[rev-vdW-DF2] AlH(CH3)I/θ-CuAl2(001) (Al-terminated): zero-point energy change on adsorption = 0.04 eV, work function change on adsorption (one adsorbate per 1.46 nm²) = 0.07 eV, highest harmonic wavenumber of the adsorbate = 3018 cm-1
[rev-vdW-DF2] Al(C2H5)3 adsorbed on Al/Co-terminated CoAl(110) (remark: some starts fell apart, so it may be short-lived): zero-point energy change on adsorption = 0.01 eV, net Bader charge on the adsorbate = 0.14 e, work function change on adsorption (one adsorbate per 0.91 nm²) = -0.33 eV, highest harmonic wavenumber of the adsorbate = 2995 cm-1
[rev-vdW-DF2] CH2NH on Mo(321): zero-point energy change on adsorption = 0.01 eV, net Bader charge on the adsorbate = -0.88 e, work function change on adsorption (one adsorbate per 1.11 nm²) = -0.41 eV, highest harmonic wavenumber of the adsorbate = 3342 cm-1
[rev-vdW-DF2] Ni(iPr-amd)2 adsorbed on Ni-terminated δ-Ni2Si(100) (axes b < a < c), iPr-amd: N,N'-diisopropylacetamidinate: zero-point energy change on adsorption = 0.02 eV, net Bader charge on the adsorbate = 0.01 e, work function change on adsorption (one adsorbate per 1.57 nm²) = -1.47 eV, highest harmonic wavenumber of the adsorbate = 3050 cm-1
[rev-vdW-DF2] SiHF3 adsorbed on Rh(211) (remark: some starts fell apart, so it may be short-lived): zero-point energy change on adsorption = 0.01 eV, net Bader charge on the adsorbate = -0.05 e, work function change on adsorption (one adsorbate per 1.07 nm²) = -0.58 eV, highest harmonic wavenumber of the adsorbate = 2292 cm-1
[rev-vdW-DF2] C2H2 adsorbed on Sc/Si-terminated ScSi(010) (axes c < a < b) (remark: the program warned about an electronic state): zero-point energy change on adsorption = 0.06 eV, net Bader charge on the adsorbate = -2.12 e, work function change on adsorption (one adsorbate per 1.16 nm²) = 0.08 eV, highest harmonic wavenumber of the adsorbate = 2979 cm-1
[rev-vdW-DF2] CF2O on Co(0001): zero-point energy change on adsorption = -0.02 eV, net Bader charge on the adsorbate = -0.82 e, work function change on adsorption (one adsorbate per 0.85 nm²) = 0.50 eV, highest harmonic wavenumber of the adsorbate = 1022 cm-1
[rev-vdW-DF2] cyclo[CH(SiH3)CHCHCHCH] adsorbed on Si-terminated Mo3Si(110): zero-point energy change on adsorption = -0.02 eV, net Bader charge on the adsorbate = -0.94 e, work function change on adsorption (one adsorbate per 1.35 nm²) = -0.38 eV, highest harmonic wavenumber of the adsorbate = 3109 cm-1
[rev-vdW-DF2] TiBr3* on γ-TiAl(110) with Al termination: zero-point energy change on adsorption = 0.02 eV, net Bader charge on the adsorbate = -0.94 e, work function change on adsorption (one adsorbate per 1.37 nm²) = 0.32 eV, highest harmonic wavenumber of the adsorbate = 273 cm-1
[rev-vdW-DF2] CH3Cl adsorbed at the Si-terminated (011) face of MnP-structured RhSi, with axes b < a < c: zero-point energy change on adsorption = 0.02 eV, net Bader charge on the adsorbate = 0.03 e, work function change on adsorption (one adsorbate per 1.58 nm²) = -0.39 eV, highest harmonic wavenumber of the adsorbate = 3089 cm-1
[rev-vdW-DF2] SiBr3I(ads) on the mixed Mo–Si termination of tetragonal MoSi2(110): zero-point energy change on adsorption = -0.01 eV, net Bader charge on the adsorbate = -0.76 e, work function change on adsorption (one adsorbate per 1.25 nm²) = 0.60 eV, highest harmonic wavenumber of the adsorbate = 385 cm-1
[rev-vdW-DF2] SiHCl3 adsorbate on Ru/Si-terminated RuSi(110) in the CsCl structure (remark: some starts fell apart, so it may be short-lived): zero-point energy change on adsorption = 0.01 eV, net Bader charge on the adsorbate = 0.00 e, work function change on adsorption (one adsorbate per 0.97 nm²) = -0.66 eV, highest harmonic wavenumber of the adsorbate = 2225 cm-1
[rev-vdW-DF2] CHCOH on Cu(111): zero-point energy change on adsorption = 0.07 eV, net Bader charge on the adsorbate = -0.62 e, work function change on adsorption (one adsorbate per 0.9 nm²) = -0.18 eV, highest harmonic wavenumber of the adsorbate = 3610 cm-1
[rev-vdW-DF2] Si-terminated TiSi(210) (lattice constants b < c < a) with adsorbed SiI3CH3 (remark: an adsorbate has partly split; some starts fell apart, so it may be short-lived): zero-point energy change on adsorption = -0.01 eV, net Bader charge on the adsorbate = -0.81 e, work function change on adsorption (one adsorbate per 0.97 nm²) = -0.31 eV, highest harmonic wavenumber of the adsorbate = 3043 cm-1
[rev-vdW-DF2] WF3 on W(110): zero-point energy change on adsorption = 0.04 eV, net Bader charge on the adsorbate = -0.79 e, work function change on adsorption (one adsorbate per 1.14 nm²) = 0.65 eV, highest harmonic wavenumber of the adsorbate = 599 cm-1
[rev-vdW-DF2] H2O/TaSi2(10-12) (Si-terminated): zero-point energy change on adsorption = 0.08 eV, net Bader charge on the adsorbate = -0.02 e, work function change on adsorption (one adsorbate per 1.53 nm²) = -0.39 eV, highest harmonic wavenumber of the adsorbate = 3625 cm-1
[rev-vdW-DF2] SiCl3N(CH3)2 on the Si/Ti-terminated C54 TiSi2(131) surface (a < b < c setting): zero-point energy change on adsorption = 0.03 eV, net Bader charge on the adsorbate = -0.10 e, work function change on adsorption (one adsorbate per 1.11 nm²) = -0.63 eV, highest harmonic wavenumber of the adsorbate = 3031 cm-1
[rev-vdW-DF2] Ni(CH2CHCH2)Cp adsorbed on Al/Ni-terminated NiAl(110): zero-point energy change on adsorption = 0.02 eV, net Bader charge on the adsorbate = 0.03 e, work function change on adsorption (one adsorbate per 0.94 nm²) = -0.98 eV, highest harmonic wavenumber of the adsorbate = 3153 cm-1
[rev-vdW-DF2] CH3NH2 adsorbed on NiSi(111) exposing both Ni and Si atoms: zero-point energy change on adsorption = 0.09 eV, net Bader charge on the adsorbate = -0.01 e, work function change on adsorption (one adsorbate per 1.16 nm²) = -1.05 eV, highest harmonic wavenumber of the adsorbate = 3310 cm-1
[rev-vdW-DF2] CH3CHNCH3 adsorbed on IrAl(110) exposing both Al and Ir atoms: zero-point energy change on adsorption = 0.06 eV, net Bader charge on the adsorbate = -0.75 e, work function change on adsorption (one adsorbate per 1.02 nm²) = -0.61 eV, highest harmonic wavenumber of the adsorbate = 3016 cm-1
[rev-vdW-DF2] CH3C(CH2)OH on Ir(111): zero-point energy change on adsorption = 0.03 eV, net Bader charge on the adsorbate = -0.11 e, work function change on adsorption (one adsorbate per 1.03 nm²) = -0.79 eV, highest harmonic wavenumber of the adsorbate = 3431 cm-1
[rev-vdW-DF2] CH3OH adsorbed on CoSi(100) exposing both Co and Si atoms: zero-point energy change on adsorption = 0.06 eV, net Bader charge on the adsorbate = 0.03 e, work function change on adsorption (one adsorbate per 1.17 nm²) = -0.59 eV, highest harmonic wavenumber of the adsorbate = 3572 cm-1
[rev-vdW-DF2] AlBrI2 adsorbed on Al-terminated Al3Ta(110): zero-point energy change on adsorption = 0.01 eV, net Bader charge on the adsorbate = -0.96 e, work function change on adsorption (one adsorbate per 1.4 nm²) = 0.34 eV, highest harmonic wavenumber of the adsorbate = 293 cm-1
[rev-vdW-DF2] HCN adsorbed on Si-terminated IrSi(011) (axes b < a < c): zero-point energy change on adsorption = 0.08 eV, net Bader charge on the adsorbate = -0.85 e, work function change on adsorption (one adsorbate per 1.57 nm²) = 0.15 eV, highest harmonic wavenumber of the adsorbate = 2911 cm-1
[rev-vdW-DF2] SiH3Br/NbSi2(10-12) (Si-terminated): zero-point energy change on adsorption = -0.02 eV, net Bader charge on the adsorbate = -0.58 e, work function change on adsorption (one adsorbate per 1.53 nm²) = 0.07 eV, highest harmonic wavenumber of the adsorbate = 2118 cm-1
[rev-vdW-DF2] Ru(tmm)(CO)3 adsorbed on Al-terminated RuAl(100), tmm: trimethylenemethane: zero-point energy change on adsorption = -0.05 eV, net Bader charge on the adsorbate = -1.73 e, work function change on adsorption (one adsorbate per 1.61 nm²) = 0.47 eV, highest harmonic wavenumber of the adsorbate = 3125 cm-1
[rev-vdW-DF2] cymene adsorbed on Ru(0001), cymene: p-cymene: zero-point energy change on adsorption = -0.1 eV, net Bader charge on the adsorbate = -0.31 e, work function change on adsorption (one adsorbate per 1.59 nm²) = -1.04 eV, highest harmonic wavenumber of the adsorbate = 3092 cm-1
[rev-vdW-DF2] TiI3 adsorbed on Ti5Si3(0001) exposing both Si and Ti atoms: zero-point energy change on adsorption = 0.02 eV, net Bader charge on the adsorbate = -0.38 e, work function change on adsorption (one adsorbate per 1.44 nm²) = 0.17 eV, highest harmonic wavenumber of the adsorbate = 209 cm-1
[rev-vdW-DF2] MoF5 on β-Mo2N(001) with both Mo and N atoms in the terminating layer: zero-point energy change on adsorption = 0.05 eV, net Bader charge on the adsorbate = -1.45 e, work function change on adsorption (one adsorbate per 1.08 nm²) = 1.27 eV, highest harmonic wavenumber of the adsorbate = 611 cm-1
[rev-vdW-DF2] H2 adsorbed on HfN(100) exposing both Hf and N atoms (remark: the program warned about an electronic state): zero-point energy change on adsorption = 0.09 eV, net Bader charge on the adsorbate = -0.04 e, work function change on adsorption (one adsorbate per 1.03 nm²) = -0.13 eV, highest harmonic wavenumber of the adsorbate = 3912 cm-1
[rev-vdW-DF2] C2H4/Mo5Si3(110) (Si-terminated): zero-point energy change on adsorption = 0.07 eV, net Bader charge on the adsorbate = -1.17 e, work function change on adsorption (one adsorbate per 1.01 nm²) = -0.43 eV, highest harmonic wavenumber of the adsorbate = 3013 cm-1
[rev-vdW-DF2] Al(N(CH3)2)2Cl adsorbed on the Al-terminated Al3Ti(110) surface: zero-point energy change on adsorption = 0.05 eV, net Bader charge on the adsorbate = -1.04 e, work function change on adsorption (one adsorbate per 1.4 nm²) = -0.35 eV, highest harmonic wavenumber of the adsorbate = 3013 cm-1